Computed values

Ba2OTe (P4/nmm) by r2SCAN+rVV10 => mean electron mass 0.39 m_e
PdAu4Sn (C2/m) by DFT-r2SCAN => electrons per atom (filled shells, Sn 5p) 2.8, band centre from the Fermi level (filled shells, Sn 5p) -4.47 eV
TaCo5 (Cmmm) by DFT-r2SCAN => unscreened plasma energy of free electrons 3.96 eV, least unscreened plasma energy over polarisations 2.91 eV, lowest plasmon 16.16 eV, sunlight absorbed by an opaque piece 39 %, daylight through a 10 nm film 12 %, width of hyperbolic range 0.00 eV
hexagonal PbCuHo (P6_3/mmc) by DFT-r2SCAN => resistivity times mean free path along worst axis 41.6 ×10⁻¹⁶ Ω m²